Calculated properties

We ran DFT (LDA) on the (010) surface of Ge3SSeTe [Cm] (5.9 Å film) and found that its E_vac − E_CBM is 4.41 eV.